yttrium oxyorthogermanate (space group No. 62), temp. 600 K / DFT (r2SCAN) / frequency below which heat is carried in 100 nm grains (50%): 77 cm-1 / frequency below which heat is carried in 100 nm grains (90%): 219 cm-1
As2OS2 (space group P1), at 300 K / r²SCAN+rVV10 / frequency below which heat is carried in 100 nm grains (50%): 44 cm-1 / frequency below which heat is carried in 100 nm grains (90%): 333 cm-1